Calculated properties

SrNiSnH [P4/nmm, #129], (100) biaxial strain, ε = +1.2% by LDA → N(E) within ~0.2 eV of E$_F$ 0.351 states/eV per atom, ΔE vs. the undeformed cell 1.545 meV per atom, half-trace of the in-plane stress tensor (compression negative) 1.189 GPa
MoReSe4 [P-6m2] by r²SCAN (remark: doubtful) → N(E) within ~0.2 eV of E$_F$ 0.368 states/eV per atom, largest atomic spin magnetic moment 0.796 Bohr magnetons
HfTaSi$_2$ [Pmmm, #47] by LDA → N(E) within ~0.2 eV of E$_F$ 0.520 states/eV per atom
CdAl [Fd$\bar{3}$m, #227] by LDA (remark: doubtful) → N(E) within ~0.2 eV of E$_F$ 0.346 states/eV per atom
half-Heusler MgCuBi, biaxially strained by +2.25% in the (110) plane, cell otherwise fixed by revPBE → N(E) within ~0.2 eV of E$_F$ 0.207 states/eV per atom, average Fermi velocity 7.519 10⁵ m/s
cubic LuH$_2$ by r²SCAN → N(E) within ~0.2 eV of E$_F$ 0.182 states/eV per atom, average Fermi velocity 7.667 10⁵ m/s
β-Ti, under 2 GPa by GGA-PBEsol → N(E) within ~0.2 eV of E$_F$ 2.237 states/eV per atom, average Fermi velocity 3.016 10⁵ m/s
TiGeSi [Fdd2, #43] by r2SCAN+rVV10 → N(E) within ~0.2 eV of E$_F$ 0.344 states/eV per atom
Sn$_2$GeTe$_6$, sheet by GGA-PBE → N(E) within ~0.2 eV of E$_F$ 0.703 states/eV per atom, average two-dimensional elastic modulus E$_{2D}$ 20.44 N/m
PdAgCuIn [P3m1, #156] by LDA → N(E) within ~0.2 eV of E$_F$ 0.374 states/eV per atom
Al$_3$Au [Pm$\bar{3}$m, #221] by PBEsol+SOC → N(E) within ~0.2 eV of E$_F$ 0.368 states/eV per atom, average Fermi velocity 11.89 10⁵ m/s
Hg$_3$SeTe$_2$ [P$\bar{3}$m1, #164] by revPBE (remark: doubtful) → N(E) within ~0.2 eV of E$_F$ 0.504 states/eV per atom
NbW [Cmmm, #65], under 12 GPa by LDA (VWN) (remark: doubtful: the k-mesh, or the interpolation on it, may be too coarse) → N(E) within ~0.2 eV of E$_F$ 0.585 states/eV per atom
WC-type MoP, (0001) biaxial strain, ε = +1.2% by WC → N(E) within ~0.2 eV of E$_F$ 0.415 states/eV per atom, average Fermi velocity 5.921 10⁵ m/s
beta-LiAl [Fd$\bar{3}$m, #227] by r²SCAN → N(E) within ~0.2 eV of E$_F$ 0.154 states/eV per atom, average Fermi velocity 5.254 10⁵ m/s, G$_{VRH}$ 40.28 GPa, aggregate Young's modulus Y (VRH) 94.95 GPa, C$_{11}$ 78.31 GPa, C$_{12}$ 34.72 GPa
Ga$_2$Hf$_3$C$_4$P [R3m, #160] by GGA-PBE → N(E) within ~0.2 eV of E$_F$ 0.228 states/eV per atom
WRhCd2 [Fm-3m], on the lattice of MnRhCd2 by GGA-PBE → N(E) within ~0.2 eV of E$_F$ 1.993 states/eV per atom, average Fermi velocity 1.501 10⁵ m/s, C$_{11}$ 136.6 GPa, C$_{12}$ 167.8 GPa, C$_{44}$ 83.42 GPa
BaHfGeCl [R3m, #160] by PW91 → N(E) within ~0.2 eV of E$_F$ 0.623 states/eV per atom, average Fermi velocity 3.458 10⁵ m/s
YNi$_2$B$_2$C [I4/mmm, #139] by GGA-PBEsol → N(E) within ~0.2 eV of E$_F$ 0.478 states/eV per atom
PbSiSb2 [P3m1] by GGA-PBE → N(E) within ~0.2 eV of E$_F$ 0.239 states/eV per atom
Sr$_2$CuO$_2$I$_2$, sheet, in-plane strain: +1%, biaxial by GGA-PBEsol (remark: doubtful) → N(E) within ~0.2 eV of E$_F$ 0.186 states/eV per atom
PbSnSe$_3$ [R3m, #160] by TPSS → N(E) within ~0.2 eV of E$_F$ 0.281 states/eV per atom
MoWSe$_6$ [P4mm, #99] by GGA-PBE (remark: doubtful) → N(E) within ~0.2 eV of E$_F$ 0.323 states/eV per atom
ZrTa$_3$Si$_4$ [Pmmm, #47], in the NbTa$_3$Si$_4$ lattice by r²SCAN → N(E) within ~0.2 eV of E$_F$ 0.337 states/eV per atom